Calculations on a (110) slab of B3 MgTe (slab: large) with the study of adsorption in HSE06+D4 (starting from r2SCAN+rVV10's structures) yield an adsorption energy of CO by HSE06+D4 of -0.52 eV.